First-principles data

V2MoCo9 (space group P-3m1) by PBEsol+SOC (remark: doubtful: it includes the strain energy of another functional's geometry) → formation energy referenced to the Pm-3m phases of VCo3 and MoCo3 -1.259 meV atom⁻¹